Calculated properties

Ga2AlP3 (space group Cm), Cm order with 50% unlike pairs by r2SCAN => energy relative to the Cm ordering with 44% unlike pairs 0.212 meV per atom